DFT results

Crystal & Space group & Functional & Remark & ZnTe–BeTe mixing energy (F-43m endmembers as reference) [meV/atom] \\
\hline
BeZnTe$_2$ & P-4m2, No. 115 & optB88-vdW & doubtful: it includes the strain energy of another functional's geometry & 20.61 \\